Q: What does PBEsol+DMFT give for a (100) surface slab of YIr₂P₂ (~8 Å thick, indexed on the ordered crystal's axes, outermost Ir replaced by Rh)?
A: The largest screened d-shell local moment in the paramagnetic phase is 0.053 μ_B, the largest instantaneous d-shell magnetic moment is 1.172 μ_B and the quasiparticle mass enhancement factor m*/mb is 1.012.